DFT results

Rhodium replacing zinc in monoclinic Ag2ZnSiO4 [Pc] (1 out of 4) was studied in r2SCAN meta-GGA (remark: doubtful: two programs disagree under PBEsol), where its highest spin magnetic moment among all atomic sites equals 2.002 μ_B. The (100) surface of BaY2NiO5 [Immm] (5.6 Å film) was studied in HSE06 hybrid DFT (remark: not the ground state; doubtful: two programs disagree under PBEsol), where its highest spin magnetic moment among all atomic sites equals 1.706 μ_B. Within DFT (PBEsol), molybdenum replacing tin in tetragonal Sr2SnO4 (strontium orthostannate) [P42/ncm] (1 out of 4) (remark: doubtful: differences from other cells or methods may come from unequal k-meshes, smearings or other settings) is found to have a highest spin magnetic moment among all atomic sites of 1.113 μ_B. Within DFT (PBEsol), the (11-20) surface of VFe4AlSi2 [R-3m] (3.9 Å film) (remark: doubtful) is found to have a highest spin magnetic moment among all atomic sites of 1.580 μ_B. Within HISS, melilite-type Be2Nd2SiO7 (100) (slab thickness = 3.7 Å) (remark: doubtful: the result may have an error that comes from the set-up or the analysis) is found to have a highest spin magnetic moment among all atomic sites of 2.841 μ_B. monoclinic CsTiTe2 [C2/c] was studied in DFT-LDA, where its highest spin magnetic moment among all atomic sites equals 1.207 μ_B. LaSm3N4 [Pm-3m] was studied in HISS, where its highest spin magnetic moment among all atomic sites equals 4.954 μ_B. Within DFT-LDA, tetragonal NpRu2Si2 (100) [I4/mmm] (slab thickness = 4.1 Å) (remark: doubtful: the result may have an error that comes from the set-up or the analysis) is found to have a highest spin magnetic moment among all atomic sites of 3.286 μ_B. Within LDA+U, monoclinic NaFeSe2O8 [C2/m] is found to have a highest spin magnetic moment among all atomic sites of 4.169 μ_B. Within PBEsol+SOC, the (100) surface of Np2Pd2In [P4/mbm] (7.5 Å film) (remark: not the ground state) is found to have a highest spin magnetic moment among all atomic sites of 3.687 μ_B and a maximum magnitude of the site-projected orbital moment of 3.890 μ_B. GdMnSb2O8 [P2] was studied in HISS, where its highest spin magnetic moment among all atomic sites equals 6.903 μ_B. A (100)-oriented surface of orthorhombic NaCuF3 (sodium copper trifluoride) [Pnma] (slab thickness = 8.3 Å) was studied in r²SCAN+D3(BJ), where its highest spin magnetic moment among all atomic sites equals 0.780 μ_B.